Calculated properties

## Mg₂SrBaF₈ [No. 82]
HSE06 hybrid DFT results
electronic dielectric constant: 2.02
refractive index: 1.42
refractive index anisotropy (Δn): 0.007
below-bandgap Fresnel reflectance: 0.030
high-frequency polarizability α∞: 11.1 Å³ per formula unit

## cubic pyrochlore calcium pyroniobate
HSE06 hybrid DFT results
electronic dielectric constant: 4.66
refractive index: 2.16
refractive index anisotropy (Δn): 0.000
below-bandgap Fresnel reflectance: 0.135
high-frequency polarizability α∞: 18.6 Å³ per formula unit
experiment: Ca2Nb2O7 (P21): refractive index 2.16 (single crystal, middle principal value)

## antimony dioxide [No. 33]
r2SCAN meta-GGA results
specific isochoric heat capacity cv at T = 298 K: 0.370 J g⁻¹ K⁻¹

## La₂BaO₄ [No. 227], free holes
HSE06 + spin-orbit coupling results
S at carrier concentration 1e+18 cm⁻³ and T = 900 K: 835 uV/K
S at carrier concentration 1e+19 cm⁻³ and T = 900 K: 636 uV/K
S at carrier concentration 1e+20 cm⁻³ and T = 900 K: 438 uV/K
S at carrier concentration 1e+21 cm⁻³ and T = 900 K: 241 uV/K

## Ba₂SrB₂O₆ [No. 12]
r2SCAN meta-GGA results
largest phonon frequency in the Brillouin zone: 1328 cm^-1
ωLO,max at Γ: 1328 cm^-1
phonon band centre: 428 cm^-1
Debye temperature from the mean lattice vibrational frequency: 821 K
max. phononic bandgap width: 260 cm^-1
vibrational energy at 0 K: 79.6 meV per atom

## NiSiSe₃ [No. 12], calculated at 300 K
r2SCAN+rVV10 results
median velocity of phonons carrying heat along the worst-conducting direction: 1.0 km s⁻¹
τ_median of heat carriers along the axis of smallest κ: 27 ps

## Mn2FeWO6 [P1]
r2SCAN+U results
Mn-projected mean phonon frequency: 185 cm^-1
Fe-projected mean phonon frequency: 195 cm^-1
W-projected mean phonon frequency: 181 cm^-1
O-projected mean phonon frequency: 424 cm^-1

## MnCuAg₂O₄ [No. 10], calculated at 600 K
r2SCAN+U results
cubic anharmonicity of the forces at classical thermal amplitudes as a percentage of the harmonic term: 23
4ph percentage of the scattering rate of heat-carrying modes: 24
percentage of κ_lat carried by phonon coherences: 6